Q: What does r2SCAN on HSE06 geometries give for a Ni substitutional (Ni_Si) in elemental silicon-I (charge -2, spin 1, about C3v symmetry, nucleus: Si with 1 Ni at 2.26 Å and 3 Si at 2.33 to 2.34 Å, 2.26 Å from the atom with the most spin) (remark: rough, as it's sensitive to the k-mesh; the isotropic part lacks core polarization)?
A: The isotropic ²⁹Si hyperfine coupling a is 11.5 MHz and the axial ²⁹Si hyperfine coupling b (A∥ = a + 2b) is -0.28 MHz.

Q: What does HSE give for a Si-site vacancy (V_Si) in 4H-carborundum (4H polytype, charge -2, spin 1, on the quasi-cubic site of Si, about Cs symmetry, nucleus: Si with 4 C at 1.83 to 1.90 Å, 1.83 Å from the atom with the most spin) (remark: not fully relaxed; the isotropic part lacks core polarization)?
A: The isotropic ²⁹Si hyperfine coupling a is 15.0 MHz and the axial ²⁹Si hyperfine coupling b (A∥ = a + 2b) is 0.30 MHz.

Task: estimate the r2SCAN on HSE06 geometries result for Mn substituting for Si (Mn_Si) in beta-trisilicon tetranitride (charge +1, spin 1, about Cs symmetry, nucleus: Si with 4 N at 1.72 to 1.75 Å, 2.95 Å from the atom with the most spin, mean of 2 alike) (remark: the isotropic part lacks core polarization).
Answer: isotropic ²⁹Si hyperfine coupling a -7.78 MHz and axial ²⁹Si hyperfine coupling b (A∥ = a + 2b) -1.10 MHz